Simulation summary

CaLaAl₃O₇ in Cmm2, temp. 300 K by r2SCAN meta-GGA → third- to second-order force ratio F3/F2 in percent at classical thermal displacements 15, four-phonon scattering as a percentage of all scattering of heat-carrying phonons 23, Wigner coherence term as a percentage of total κL 34
Sc₂Te₃ in P-31c, temp. 300 K by r²SCAN+rVV10 → third- to second-order force ratio F3/F2 in percent at classical thermal displacements 19, four-phonon scattering as a percentage of all scattering of heat-carrying phonons 4
YGe3 in Cmcm, at 300 K by r2SCAN meta-GGA → third- to second-order force ratio F3/F2 in percent at classical thermal displacements 20, four-phonon scattering as a percentage of all scattering of heat-carrying phonons 30, Wigner coherence term as a percentage of total κL 10
BaSr₂CuF₈ in P-1, temp. 300 K by r2SCAN meta-GGA → third- to second-order force ratio F3/F2 in percent at classical thermal displacements 22, four-phonon scattering as a percentage of all scattering of heat-carrying phonons 13, Wigner coherence term as a percentage of total κL 24